Relaxed structures from a DFT study of interstitial O near the interface of amorphous SiO2 on amorphous InGaZnO4 (model 2)

They can include metastable forms and reference structures, such as a clean host or a free molecule. Learned potentials proposed many of the starting structures, and made any amorphous part.

A periodic cell (Ga20In20O151Si35Zn20, charge +2), relaxed in r2SCAN:
246
Lattice="11 0 0 0 11 0 0 0 26.7144" pbc="T T T"
In 8.353 5.786 0.084
In 10.94 9.057 0.065
Zn 8.972 1.218 0.241
O 6.958 1.492 0.154
O 3.48 9.065 0.161
Zn 10.698 3.548 0.583
O 7.188 3.982 0.566
O 6.683 6.926 0.742
Zn 5.832 0.185 0.866
O 6.735 9.502 0.894
O 9.679 10.6 1.038
Ga 2.511 10.536 1.094
Zn 2.594 7.586 1.222
O 9.682 7.872 1.327
Zn 2.323 2.55 1.644
O 3.889 6.264 1.648
O 4.194 0.109 1.751
O 9.518 2.482 1.844
O 1.376 9.213 1.803
O 0.996 4.091 1.991
O 8.994 5.375 2.141
O 1.596 0.866 2.197
In 8.394 9.255 2.276
Zn 10.605 6.625 2.422
Zn 10.52 0.761 2.451
In 5.677 6.642 2.55
In 7.808 3.49 2.623
O 3.535 3.368 2.805
O 1.425 6.881 2.936
In 2.743 5.239 3.119
O 6.562 2.014 3.394
Ga 4.546 10.359 3.421
O 7.402 7.678 3.452
Ga 1.553 8.645 3.619
O 8.916 10.856 3.553
In 10.924 3.616 3.69
O 3.43 8.924 3.727
O 6.638 5.125 3.756
O 6.342 10.205 3.766
Ga 8.384 6.018 3.898
Zn 4.785 2.53 3.972
O 0.109 1.655 4.244
Zn 1.899 0.899 4.285
O 4.308 6.444 4.296
O 9.065 4.071 4.437
O 9.988 6.766 4.449
O 3.867 0.719 4.483
Ga 7.309 0.697 4.472
O 0.835 10.045 4.642
O 1.386 4.644 5.047
Zn 10.081 0.038 5.138
Zn 6.868 8.716 5.12
O 4.289 3.817 5.386
Ga 5.347 5.382 5.415
Ga 3.637 7.832 5.399
O 1.745 7.807 5.548
O 8.677 1.291 5.683
O 6.952 3.361 6.042
O 4.979 9.036 5.966
Ga 2.599 3.63 6.109
In 0.194 6.294 6.112
O 6.666 6.866 6.131
O 8.377 9.519 6.089
O 2.276 1.79 6.232
O 6.249 0.755 6.265
In 4.269 0.072 6.473
In 9.136 3.22 6.456
Ga 1.061 9.465 6.479
O 6.503 4.531 6.676
O 4.049 6.553 6.879
O 10.937 10.965 6.946
O 9.427 5.29 7.028
Zn 8.007 0.301 7.297
O 2.667 9.906 7.259
Ga 0.876 1.456 7.447
Ga 7.739 5.949 7.368
O 10.947 3.046 7.496
Zn 5.51 7.803 7.48
O 10.887 8.294 7.463
Zn 6.219 2.265 7.556
Ga 9.091 8.826 7.608
O 2.801 4.083 7.885
O 1.087 6.055 8.134
O 8.121 2.229 8.183
Ga 3.017 5.943 8.302
O 8.246 7.432 8.445
O 4.476 0.664 8.537
Zn 3.39 2.496 8.846
O 8.419 10.111 8.805
Zn 0.25 4.418 8.869
O 1.728 1.387 9.073
O 5.447 3.017 9.104
O 7.26 5.241 9.079
O 5.412 8.752 9.054
Ga 0.705 7.785 9.222
In 3.539 9.746 9.164
O 2.628 7.712 9.444
O 4.236 5.747 9.738
Ga 8.665 2.646 9.89
Ga 5.728 4.65 9.926
Ga 8.783 6.113 9.866
O 0.559 9.548 10.024
O 10.046 1.461 10.147
Zn 9.863 10.528 10.077
O 9.532 4.333 10.204
O 10.399 7.011 10.242
In 7.045 8.88 10.324
Ga 0.775 1.944 10.526
In 5.226 1.296 10.552
O 3.629 2.599 10.834
O 1.07 3.805 10.761
O 3.535 10.619 11.046
O 7.399 2.099 11.137
Ga 3.767 7.058 11.079
O 7.938 7.072 11.207
O 6.117 10.575 11.315
O 8.749 9.694 11.535
Ga 2.76 3.932 11.649
In 1.605 10.099 11.745
O 5.938 4.712 11.752
O 5.365 7.842 11.826
Zn 10.586 4.619 11.961
O 0.968 1.089 12.113
O 3.048 5.685 12.202
O 2.758 8.255 12.191
In 9.691 7.919 12.286
In 7.623 0.337 12.493
Zn 6.971 3.358 12.684
O 10.857 6.279 12.82
In 6.731 6.376 12.797
In 4.432 9.599 12.762
Zn 1.536 7.046 13.16
O 0.358 9.025 13.289
O 2.58 3.434 13.405
O 6.145 1.826 13.458
O 8.125 4.719 13.512
O 10.369 3.452 13.621
O 9.028 0.727 13.833
O 8.21 7.55 13.846
O 2.49 10.436 13.782
In 0.971 2.087 13.913
O 5.658 10.464 14.163
In 3.493 5.058 14.277
O 5.298 6.219 14.394
Si 1.174 9.832 14.484
Si 9.198 4.091 14.592
Si 5.621 0.978 14.756
O 0.206 0.061 14.968
O 2.206 6.512 15.055
Si 9.558 10.985 15.139
O 4.161 1.495 15.246
O 8.999 9.495 15.308
O 8.31 3.021 15.421
Si 8.2 8.103 15.37
O 4.054 8.236 15.599
O 1.67 2.481 15.737
Si 5.325 7.231 15.704
O 9.866 5.024 15.752
O 6.627 8.145 15.783
O 1.457 8.906 15.761
O 6.628 1.14 16.025
O 3.917 3.963 16.147
Si 2.553 7.764 16.059
Si 3.19 2.397 16.161
O 9.222 0.794 16.484
Si 8.006 1.854 16.497
O 8.896 7.245 16.523
O 5.118 6.207 16.939
Si 9.409 5.832 17.095
Si 4.666 4.738 17.435
O 2.583 7.517 17.634
O 3.177 1.95 17.695
O 5.919 3.877 17.889
O 8.231 5.059 17.887
O 7.985 2.418 18.004
O 10.561 6.152 18.178
O 0.745 0.786 18.41
Si 7.41 3.828 18.53
O 3.617 4.848 18.627
Si 2.012 1.775 18.803
Si 2.579 7.927 19.207
O 1.386 3.191 19.265
O 9.845 9.786 19.259
O 2.993 9.463 19.476
Si 10.843 0.057 19.564
Si 10.853 6.559 19.73
O 1.121 7.552 19.764
O 2.875 1.089 19.993
O 3.638 7.042 20.026
O 7.397 3.873 20.14
Si 3.791 5.45 20.135
O 9.916 1.147 20.351
O 9.68 7.436 20.446
O 0.133 5.167 20.532
Si 2.541 10.608 20.543
Si 9.27 8.999 20.606
O 0.942 10.503 20.631
Si 1.257 4 20.663
O 5.266 5.228 20.674
O 2.666 4.725 21.029
O 7.676 9.054 20.969
Si 6.49 4.457 21.355
Si 9.367 0.605 21.786
O 0.972 2.886 21.803
O 9.793 9.992 21.843
O 7.744 0.554 21.884
O 3.155 10.498 22.008
O 5.857 3.265 22.244
O 7.303 5.506 22.249
Si 7.208 10.031 22.208
O 5.616 9.901 22.318
O 9.999 1.538 22.943
Si 4.376 10.639 23.029
Si 0.42 2.283 23.18
O 4.855 1.132 23.406
O 9.562 4.985 23.409
O 8.803 7.417 23.392
Si 8.218 5.899 23.514
Si 5.283 2.665 23.606
O 7.794 9.747 23.71
O 1.333 1.229 24.038
O 3.922 3.4 24.171
O 0.423 3.489 24.253
O 0.879 6.032 24.278
Si 8.828 8.697 24.381
O 3.872 9.96 24.405
Si 10.728 4.91 24.494
O 6.431 2.872 24.754
O 3.153 7.387 24.807
O 7.505 5.662 24.923
O 10.256 9.234 24.857
Si 1.997 6.404 25.385
Si 3.955 8.683 25.372
O 5.531 8.319 25.458
Si 1.16 1.293 25.653
Si 3.425 3.561 25.696
O 8.129 8.209 25.8
O 2.697 4.988 25.908
O 10.184 4.94 26.053
O 10.746 1.851 26.233
O 2.34 2.389 26.248
O 1.48 10.84 26.286
Si 6.325 2.952 26.369
Si 6.698 8.265 26.535
O 1.239 7.18 26.592
O 4.718 3.21 26.659

A periodic cell (Ga20In20O151Si35Zn20, charge +2), relaxed in r2SCAN:
246
Lattice="11 0 0 0 11 0 0 0 26.7144" pbc="T T T"
In 8.382 5.739 0.039
In 0.012 9.025 0.046
Zn 9.015 1.165 0.207
O 6.994 1.444 0.166
O 3.538 8.989 0.171
O 7.233 3.941 0.54
Zn 10.745 3.506 0.582
O 6.723 6.895 0.73
O 6.83 9.477 0.848
Zn 5.891 0.141 0.932
O 9.752 10.563 1.017
Ga 2.573 10.482 1.088
Zn 2.654 7.525 1.253
O 9.763 7.849 1.319
Zn 2.384 2.533 1.664
O 3.949 6.184 1.67
O 4.237 0.035 1.774
O 9.549 2.416 1.789
O 1.434 9.168 1.807
O 1.054 4.044 1.986
O 9.097 5.337 2.061
O 1.646 0.83 2.154
Zn 10.725 6.556 2.326
In 8.461 9.211 2.255
Zn 10.59 0.743 2.412
In 7.877 3.438 2.571
In 5.724 6.659 2.551
O 1.519 6.825 2.908
O 3.494 3.231 3.012
In 2.872 5.201 3.211
O 6.62 1.983 3.376
O 7.479 7.638 3.441
Ga 4.585 10.247 3.445
O 9.004 10.819 3.521
O 6.753 5.081 3.63
Ga 1.605 8.596 3.635
O 6.41 10.143 3.645
In 0.043 3.622 3.742
O 3.503 8.774 3.668
Ga 8.502 5.997 3.797
Zn 4.848 2.409 4.135
Zn 1.937 0.86 4.238
O 0.156 1.633 4.188
Ga 7.434 0.617 4.336
O 9.137 4.075 4.376
O 4.457 6.347 4.359
O 10.094 6.727 4.384
O 3.856 0.583 4.483
O 0.886 10.031 4.621
Zn 10.104 0.085 5.14
O 1.492 4.66 5.052
Zn 6.876 8.692 5.108
Ga 5.716 5.236 5.312
Ga 3.697 7.746 5.417
O 4.442 3.86 5.473
O 1.77 7.797 5.518
O 8.655 1.372 5.641
O 4.978 9.057 5.928
O 8.384 9.548 6.032
O 6.357 0.457 6.121
O 5.659 1.773 6.116
Ga 2.717 3.667 6.125
In 0.231 6.334 6.117
O 6.636 6.818 6.117
O 2.328 1.83 6.229
In 9.036 3.326 6.389
O 7.024 4.323 6.405
In 4.169 0.115 6.524
Ga 1.058 9.479 6.463
O 10.957 0.011 6.91
O 3.96 6.688 6.994
O 9.522 5.362 7.096
Zn 8.051 0.45 7.331
Ga 7.724 5.882 7.319
O 2.629 9.898 7.299
Ga 0.866 1.528 7.392
O 10.882 3.074 7.403
O 10.863 8.33 7.444
Zn 6.239 2.971 7.534
Zn 5.513 7.811 7.467
Ga 9.043 8.84 7.567
O 2.818 4.12 7.896
O 8.035 2.321 8.13
O 1.066 6.099 8.171
Ga 2.971 5.982 8.352
O 8.182 7.436 8.386
O 4.417 0.652 8.574
Zn 0.067 4.493 8.748
O 8.405 10.152 8.754
Zn 3.349 2.516 8.867
O 1.673 1.46 9.044
O 5.402 8.772 9.044
O 7.168 5.251 9.057
O 5.353 3.108 9.17
Ga 0.658 7.829 9.229
In 3.523 9.731 9.192
O 2.566 7.76 9.534
Ga 8.605 2.698 9.849
O 4.153 5.786 9.812
Ga 8.706 6.17 9.827
Ga 5.657 4.734 10.001
O 0.506 9.589 10.032
Zn 9.826 10.57 10.046
O 9.986 1.511 10.089
O 9.473 4.388 10.156
O 10.317 7.079 10.227
In 6.998 8.926 10.324
In 5.195 1.317 10.523
Ga 0.711 1.995 10.502
O 1.015 3.839 10.77
O 3.567 2.594 10.86
O 7.356 2.151 11.113
Ga 3.686 7.099 11.139
O 3.495 10.621 11.072
O 7.867 7.107 11.19
O 6.084 10.615 11.317
O 8.707 9.736 11.506
Ga 2.698 3.953 11.652
O 5.882 4.756 11.812
In 1.558 10.13 11.75
Zn 10.547 4.648 11.93
O 5.302 7.88 11.858
O 0.889 1.115 12.084
O 2.97 5.706 12.238
In 9.644 7.963 12.257
O 2.7 8.287 12.268
In 7.597 0.386 12.474
Zn 6.944 3.394 12.693
O 10.8 6.314 12.789
In 6.689 6.428 12.817
In 4.379 9.636 12.797
Zn 1.469 7.067 13.203
O 0.304 9.055 13.302
O 2.56 3.435 13.409
O 6.137 1.848 13.457
O 8.105 4.757 13.504
O 10.346 3.481 13.602
O 9.003 0.745 13.821
O 8.177 7.594 13.837
O 2.433 10.497 13.79
In 0.942 2.097 13.896
O 5.626 10.49 14.178
In 3.456 5.072 14.281
O 5.263 6.229 14.416
Si 1.131 9.86 14.491
Si 9.178 4.118 14.576
Si 5.598 1.009 14.756
O 0.166 0.085 14.982
Si 9.521 0.01 15.135
O 2.165 6.524 15.07
O 4.137 1.532 15.228
O 8.952 9.526 15.318
O 8.285 3.047 15.401
Si 8.171 8.127 15.371
O 4.022 8.251 15.609
O 1.635 2.494 15.727
O 9.851 5.041 15.742
Si 5.291 7.244 15.721
O 6.601 8.146 15.797
O 1.43 8.927 15.76
O 6.598 1.178 16.029
Si 2.518 7.779 16.065
Si 3.156 2.412 16.151
O 3.872 3.984 16.157
O 9.192 0.823 16.477
Si 7.982 1.887 16.485
O 8.892 7.267 16.508
O 5.072 6.228 16.96
Si 9.396 5.852 17.084
Si 4.638 4.748 17.439
O 2.546 7.519 17.639
O 3.154 1.937 17.677
O 5.907 3.893 17.858
O 8.209 5.094 17.878
O 7.981 2.451 17.99
O 10.552 6.155 18.168
O 0.739 0.769 18.424
Si 7.393 3.854 18.51
O 3.614 4.828 18.655
Si 2.01 1.758 18.804
Si 2.565 7.913 19.214
O 1.389 3.175 19.267
O 9.86 9.764 19.273
O 2.978 9.449 19.479
Si 10.846 0.042 19.583
Si 10.844 6.536 19.727
O 1.115 7.524 19.785
O 2.887 1.073 19.985
O 3.636 7.033 20.023
O 7.371 3.878 20.117
Si 3.78 5.441 20.158
O 9.908 1.121 20.374
O 9.671 7.409 20.445
O 0.113 5.136 20.518
Si 2.548 10.598 20.549
Si 9.277 8.974 20.614
Si 1.247 3.98 20.664
O 5.243 5.219 20.727
O 0.95 10.508 20.657
O 2.642 4.725 21.043
O 7.684 9.036 20.977
Si 6.492 4.443 21.357
Si 9.383 0.571 21.815
O 0.975 2.854 21.796
O 7.761 0.522 21.934
O 9.806 9.956 21.857
O 3.179 10.475 22.006
O 7.347 5.481 22.223
Si 7.226 9.993 22.234
O 5.891 3.238 22.253
O 5.636 9.858 22.344
O 10.037 1.491 22.97
Si 4.391 10.602 23.038
Si 0.459 2.243 23.185
O 4.87 1.097 23.405
O 9.613 4.94 23.394
O 8.865 7.372 23.37
Si 8.268 5.857 23.487
Si 5.314 2.624 23.607
O 7.822 9.685 23.727
O 1.39 1.195 24.033
O 3.961 3.368 24.181
O 0.478 3.452 24.252
O 0.925 5.996 24.282
Si 8.882 8.643 24.37
O 3.886 9.915 24.412
Si 10.776 4.87 24.485
O 6.461 2.812 24.758
O 3.208 7.332 24.81
O 10.303 9.195 24.846
O 7.537 5.61 24.884
Si 2.044 6.359 25.39
O 5.588 8.293 25.437
Si 4.005 8.632 25.371
Si 1.218 1.244 25.65
Si 3.466 3.519 25.705
O 8.193 8.12 25.783
O 2.735 4.943 25.921
O 10.226 4.895 26.041
O 10.802 1.8 26.221
O 2.391 2.342 26.26
O 1.546 10.784 26.271
Si 6.361 2.897 26.371
Si 6.758 8.228 26.513
O 1.295 7.138 26.602
O 4.755 3.17 26.678

A periodic cell (Ga20In20O151Si35Zn20, charge +2), relaxed in r2SCAN:
246
Lattice="11 0 0 0 11 0 0 0 26.7144" pbc="T T T"
In 8.363 5.76 0.037
O 6.985 1.46 0.139
In 10.995 9.051 0.063
Zn 9.008 1.188 0.206
O 3.518 9.05 0.163
O 7.235 3.95 0.517
Zn 10.71 3.537 0.561
O 6.714 6.919 0.732
Zn 5.877 0.175 0.916
O 6.794 9.493 0.904
O 9.736 10.594 1.039
Ga 2.554 10.519 1.098
Zn 2.629 7.568 1.224
O 9.749 7.89 1.349
Zn 2.31 2.55 1.62
O 3.923 6.248 1.658
O 4.233 0.066 1.784
O 9.54 2.441 1.789
O 1.434 9.193 1.817
O 1.014 4.08 1.964
O 9.071 5.372 2.072
O 1.63 0.853 2.184
In 8.444 9.24 2.29
Zn 10.675 6.576 2.366
Zn 10.545 0.748 2.452
In 5.696 6.681 2.541
In 7.857 3.455 2.559
O 3.496 3.307 2.847
O 1.472 6.846 2.919
In 2.818 5.229 3.154
O 6.588 2 3.355
Ga 4.576 10.283 3.444
O 7.444 7.656 3.462
O 8.961 10.848 3.544
O 6.709 5.098 3.569
Ga 1.602 8.602 3.636
In 0.017 3.61 3.71
O 3.5 8.816 3.731
Ga 8.452 5.983 3.837
O 6.38 10.204 3.776
Zn 4.782 2.417 3.937
O 0.127 1.627 4.202
Zn 1.923 0.868 4.295
O 9.128 4.053 4.362
O 4.401 6.323 4.353
O 10.038 6.723 4.434
O 3.882 0.637 4.501
Ga 7.327 0.706 4.462
O 0.879 10.025 4.631
O 1.458 4.643 5.043
Zn 10.091 0.012 5.15
Zn 6.895 8.666 5.114
Ga 5.612 5.158 5.269
O 4.391 3.727 5.366
Ga 3.687 7.729 5.431
O 1.76 7.779 5.531
O 8.678 1.281 5.668
O 7.053 3.787 5.805
O 5.057 8.97 5.957
Ga 2.687 3.625 6.088
In 0.197 6.29 6.13
O 6.652 6.614 6.111
O 8.373 9.501 6.074
O 2.276 1.804 6.192
O 6.229 0.881 6.277
In 9.103 3.215 6.407
In 4.338 0.005 6.491
Ga 1.091 9.447 6.469
O 10.973 10.957 6.926
O 6.398 4.239 7.034
O 3.954 6.654 6.99
O 9.4 5.254 7.084
Zn 7.957 0.317 7.296
O 2.7 9.879 7.251
Ga 0.881 1.475 7.409
O 10.922 3.041 7.447
Ga 7.663 5.804 7.447
Zn 5.537 7.708 7.478
O 10.881 8.286 7.452
Zn 6.142 2.327 7.62
Ga 9.063 8.786 7.592
O 2.853 4.073 7.861
O 8.074 2.266 8.144
O 1.054 6.04 8.161
Ga 2.975 5.924 8.34
O 8.187 7.391 8.407
O 4.469 0.661 8.553
Zn 0.112 4.433 8.818
O 8.41 10.095 8.776
Zn 3.364 2.486 8.863
O 5.43 8.748 9.018
O 1.703 1.409 9.053
O 5.391 2.996 9.244
O 7.183 5.268 9.212
Ga 0.681 7.804 9.233
In 3.546 9.709 9.164
O 2.591 7.718 9.506
O 4.147 5.707 9.812
Ga 8.631 2.673 9.855
Ga 8.746 6.158 9.89
Ga 5.657 4.648 10.035
O 0.56 9.581 10.005
Zn 9.862 10.547 10.028
O 10.019 1.486 10.102
O 9.506 4.368 10.176
O 10.346 7.077 10.244
In 7.03 8.908 10.316
Ga 0.744 1.966 10.507
In 5.146 1.26 10.618
O 1.028 3.822 10.763
O 3.548 2.581 10.867
O 7.411 2.139 11.146
Ga 3.701 7.067 11.117
O 3.532 10.603 11.05
O 7.901 7.117 11.231
O 6.118 10.578 11.343
O 8.755 9.729 11.508
Ga 2.704 3.957 11.657
In 1.583 10.114 11.745
O 5.312 7.84 11.836
O 5.851 4.714 11.857
Zn 10.56 4.637 11.954
O 0.929 1.1 12.094
O 2.972 5.704 12.239
O 2.715 8.274 12.239
In 9.66 7.956 12.301
In 7.664 0.383 12.445
Zn 6.956 3.363 12.714
O 10.809 6.299 12.816
In 6.7 6.4 12.819
In 4.402 9.587 12.799
Zn 1.486 7.053 13.195
O 0.323 9.051 13.298
O 6.129 1.794 13.431
O 2.568 3.435 13.412
O 8.117 4.742 13.502
O 10.358 3.467 13.615
O 9.026 0.748 13.835
O 2.455 10.473 13.783
In 0.955 2.089 13.904
O 8.175 7.581 13.859
O 5.598 10.448 14.208
In 3.479 5.067 14.282
O 5.279 6.236 14.421
Si 1.15 9.852 14.489
Si 9.188 4.109 14.583
Si 5.598 0.975 14.749
O 0.188 0.077 14.987
Si 9.541 0.005 15.145
O 2.184 6.516 15.068
O 4.149 1.529 15.229
O 8.968 9.521 15.319
O 8.287 3.041 15.403
Si 8.178 8.126 15.387
O 4.032 8.248 15.615
O 1.649 2.491 15.731
O 9.855 5.037 15.748
Si 5.304 7.246 15.731
O 6.612 8.151 15.823
O 1.44 8.916 15.759
O 6.611 1.159 16.012
Si 2.53 7.771 16.066
Si 3.17 2.409 16.153
O 3.887 3.981 16.156
O 9.205 0.82 16.484
Si 7.986 1.876 16.484
O 8.906 7.268 16.521
O 5.088 6.223 16.964
Si 9.398 5.847 17.089
Si 4.641 4.748 17.443
O 2.554 7.515 17.64
O 3.164 1.943 17.682
O 5.9 3.886 17.88
O 8.203 5.087 17.866
O 7.972 2.443 17.989
O 10.548 6.146 18.181
O 0.74 0.78 18.416
Si 7.394 3.849 18.513
O 3.604 4.843 18.646
Si 2.01 1.769 18.8
Si 2.563 7.924 19.212
O 1.389 3.188 19.261
O 9.852 9.775 19.269
O 2.98 9.46 19.47
Si 10.842 0.052 19.572
Si 10.845 6.548 19.733
O 1.108 7.546 19.775
O 2.88 1.084 19.985
O 3.625 7.043 20.032
O 7.392 3.891 20.121
Si 3.784 5.451 20.15
O 9.909 1.137 20.359
O 0.13 5.154 20.53
O 9.672 7.422 20.452
Si 2.542 10.606 20.541
Si 9.274 8.988 20.614
O 0.944 10.511 20.644
Si 1.257 3.991 20.662
O 5.26 5.241 20.691
O 2.66 4.721 21.042
O 7.681 9.046 20.979
Si 6.498 4.47 21.346
Si 9.374 0.593 21.799
O 0.976 2.864 21.789
O 7.752 0.542 21.908
O 9.801 9.979 21.852
O 3.168 10.483 21.999
O 5.88 3.27 22.234
O 7.336 5.516 22.221
Si 7.22 10.017 22.225
O 5.629 9.88 22.332
O 10.017 1.52 22.954
Si 4.384 10.627 23.024
Si 0.442 2.266 23.175
O 4.86 1.126 23.378
O 9.6 4.985 23.386
O 8.85 7.415 23.385
Si 8.253 5.898 23.489
Si 5.303 2.652 23.586
O 7.812 9.729 23.724
O 1.366 1.214 24.024
O 3.951 3.395 24.163
O 0.457 3.48 24.237
O 0.924 6.021 24.268
Si 8.865 8.689 24.382
O 3.883 9.952 24.403
Si 10.765 4.904 24.472
O 6.457 2.835 24.732
O 3.203 7.37 24.813
O 7.52 5.651 24.884
O 10.285 9.242 24.863
Si 2.037 6.391 25.381
Si 3.994 8.677 25.372
O 5.577 8.342 25.457
Si 1.196 1.272 25.64
Si 3.458 3.547 25.689
O 8.176 8.183 25.802
O 2.732 4.974 25.91
O 10.212 4.933 26.028
O 10.78 1.832 26.207
O 2.373 2.373 26.236
Si 6.356 2.916 26.344
O 1.521 10.823 26.284
Si 6.743 8.264 26.535
O 4.753 3.188 26.65
O 1.274 7.17 26.585

A periodic cell (Ga20In20O151Si35Zn20, charge +2), relaxed in r2SCAN:
246
Lattice="11 0 0 0 11 0 0 0 26.7144" pbc="T T T"
O 6.996 1.441 0.067
In 8.434 5.81 0.066
O 3.494 9.02 0.139
Zn 9.007 1.1 0.181
O 7.257 3.953 0.502
Zn 10.691 3.465 0.596
Zn 5.839 0.167 0.798
O 6.745 6.923 0.755
O 6.764 9.485 0.855
O 9.729 10.48 0.972
Ga 2.504 10.492 1.074
Zn 2.671 7.537 1.226
O 9.75 7.693 1.186
Zn 2.324 2.543 1.641
O 4.202 0.054 1.699
O 3.972 6.224 1.704
O 9.52 2.342 1.799
O 1.41 9.157 1.815
O 0.972 4.058 2.01
O 9.086 5.299 2.099
In 8.495 9.098 2.133
O 1.597 0.841 2.173
Zn 10.759 6.456 2.252
Zn 10.556 0.671 2.407
In 7.903 3.462 2.521
In 5.75 6.623 2.578
O 3.471 3.289 2.935
O 1.487 6.806 2.942
O 6.565 1.948 3.1
In 2.83 5.217 3.173
Ga 4.522 10.216 3.325
O 7.513 7.612 3.451
O 8.948 10.675 3.508
O 6.77 5.035 3.646
Ga 1.593 8.558 3.634
O 3.5 8.742 3.701
O 6.304 10.06 3.66
In 0.05 3.536 3.788
Ga 8.548 5.967 3.845
Ga 7.367 0.542 3.949
Zn 4.843 2.413 3.88
Zn 1.841 0.809 4.211
O 0.029 1.562 4.3
O 3.897 0.628 4.375
O 9.167 4.086 4.433
O 4.443 6.223 4.42
O 10.104 6.751 4.441
O 0.915 9.99 4.641
O 1.565 4.568 5.062
Zn 6.942 8.684 5.101
Zn 9.957 10.97 5.209
Ga 5.744 5.115 5.311
O 8.498 1.531 5.409
Ga 3.724 7.684 5.431
O 4.619 3.559 5.539
O 1.802 7.77 5.571
O 7.089 1.125 5.798
O 4.994 9.053 5.948
Ga 2.815 3.555 6.086
In 0.266 6.288 6.12
O 6.661 6.765 6.091
O 2.377 1.714 6.242
O 8.338 9.631 6.15
In 4.027 10.986 6.323
In 9.058 3.328 6.461
O 7.026 4.245 6.452
Ga 1.047 9.451 6.482
O 10.938 10.973 6.927
O 4.006 6.703 7.038
O 9.541 5.334 7.151
Ga 7.729 5.848 7.324
Ga 0.882 1.468 7.415
O 10.92 3.034 7.412
O 2.61 9.923 7.372
Zn 7.659 0.29 7.549
Zn 6.174 2.837 7.473
Zn 5.59 7.784 7.466
O 10.864 8.306 7.471
O 5.467 0.82 7.621
Ga 9.058 8.838 7.625
O 2.902 4.112 7.829
O 8.052 2.228 8.115
O 1.089 6.062 8.171
Ga 2.99 5.954 8.346
O 8.178 7.411 8.366
O 4.503 0.677 8.758
Zn 0.047 4.483 8.754
O 8.355 10.07 8.877
Zn 3.337 2.632 8.977
O 5.449 8.795 9.015
O 1.725 1.462 9.057
O 7.181 5.247 9.06
O 5.391 3.091 9.2
Ga 0.654 7.796 9.244
In 3.553 9.635 9.224
O 2.563 7.724 9.55
Ga 8.622 2.654 9.83
O 4.152 5.758 9.828
Ga 8.707 6.154 9.823
Ga 5.676 4.723 9.996
O 10.016 1.481 10.078
O 0.489 9.55 10.06
Zn 9.82 10.552 10.11
O 9.473 4.353 10.15
O 10.321 7.03 10.225
In 6.989 8.91 10.38
Ga 0.732 1.98 10.508
In 5.268 1.464 10.743
O 1.027 3.832 10.776
O 3.565 2.608 10.939
O 3.482 10.621 11.037
O 7.413 2.13 11.152
Ga 3.689 7.074 11.159
O 7.878 7.091 11.196
O 6.074 10.629 11.348
O 8.713 9.711 11.579
Ga 2.677 3.964 11.709
O 5.919 4.736 11.81
O 5.317 7.883 11.835
In 1.558 10.126 11.755
Zn 10.559 4.664 11.925
O 0.894 1.113 12.1
O 2.983 5.711 12.271
In 9.66 7.924 12.277
O 2.721 8.289 12.275
In 7.601 0.326 12.533
Zn 7.014 3.397 12.714
O 10.806 6.299 12.837
In 6.695 6.416 12.822
In 4.379 9.643 12.785
Zn 1.466 7.082 13.226
O 0.322 9.053 13.318
O 6.074 1.87 13.403
O 2.535 3.463 13.463
O 8.125 4.774 13.524
O 10.354 3.483 13.605
O 8.165 7.596 13.846
O 2.444 10.505 13.791
O 8.991 0.779 13.859
In 0.938 2.102 13.917
O 5.636 10.512 14.163
In 3.45 5.095 14.32
O 5.262 6.258 14.414
Si 1.142 9.872 14.499
Si 9.209 4.136 14.588
Si 5.581 1.035 14.735
O 0.166 0.094 14.983
O 2.168 6.551 15.098
Si 9.523 0.018 15.155
O 4.124 1.54 15.227
O 8.955 9.531 15.313
O 8.31 3.068 15.413
Si 8.172 8.132 15.377
O 4.029 8.28 15.617
Si 5.293 7.267 15.725
O 1.625 2.477 15.758
O 9.883 5.054 15.753
O 6.605 8.166 15.811
O 1.443 8.96 15.783
O 6.6 1.22 15.986
Si 2.529 7.809 16.086
Si 3.15 2.42 16.163
O 3.873 3.991 16.168
O 9.181 0.823 16.498
Si 7.985 1.905 16.485
O 8.895 7.272 16.511
O 5.067 6.242 16.954
Si 9.414 5.863 17.09
Si 4.635 4.767 17.448
O 3.175 1.957 17.692
O 2.563 7.55 17.657
O 5.909 3.924 17.873
O 8.23 5.096 17.881
O 7.961 2.458 17.992
O 10.569 6.177 18.169
O 0.75 0.791 18.412
Si 7.397 3.87 18.518
O 3.605 4.86 18.656
Si 2.015 1.782 18.805
Si 2.57 7.942 19.233
O 9.866 9.781 19.246
O 1.39 3.2 19.261
O 2.987 9.477 19.494
Si 10.847 0.062 19.563
Si 10.851 6.56 19.73
O 1.117 7.554 19.794
O 2.882 1.103 19.995
O 3.634 7.056 20.045
O 7.384 3.9 20.125
Si 3.781 5.463 20.163
O 9.903 1.144 20.341
O 9.666 7.43 20.431
O 0.121 5.161 20.522
Si 9.271 8.996 20.585
O 0.943 10.532 20.646
Si 2.541 10.628 20.555
Si 1.251 4.001 20.663
O 5.254 5.245 20.707
O 7.674 9.059 20.933
O 2.649 4.737 21.047
Si 6.479 4.448 21.357
Si 9.366 0.595 21.779
O 0.969 2.871 21.788
O 9.791 9.982 21.826
O 7.743 0.548 21.88
O 3.16 10.514 22.016
O 5.839 3.226 22.201
Si 7.213 10.019 22.189
O 7.309 5.458 22.274
O 5.621 9.876 22.295
O 10.015 1.509 22.94
Si 4.393 10.614 23.026
Si 0.44 2.251 23.168
O 4.893 1.094 23.424
O 9.59 4.962 23.418
O 8.81 7.394 23.351
Si 8.241 5.875 23.518
Si 5.303 2.636 23.583
O 7.809 9.726 23.683
O 1.366 1.196 24.014
O 0.452 3.447 24.248
O 3.939 3.359 24.16
O 0.915 5.982 24.286
Si 8.852 8.672 24.341
O 3.893 9.915 24.391
Si 10.757 4.865 24.499
O 6.465 2.88 24.705
O 3.173 7.339 24.787
O 10.292 9.182 24.801
O 7.544 5.665 24.935
Si 2.04 6.345 25.385
O 5.543 8.257 25.44
Si 3.971 8.636 25.355
Si 1.193 1.25 25.63
Si 3.466 3.509 25.692
O 8.147 8.208 25.766
O 2.751 4.941 25.919
O 10.232 4.882 26.061
O 10.775 1.791 26.209
O 2.374 2.342 26.245
Si 6.383 2.923 26.321
O 1.51 10.789 26.25
Si 6.718 8.237 26.505
O 4.769 3.157 26.643
O 1.297 7.112 26.609
In 0.005 8.986 26.709
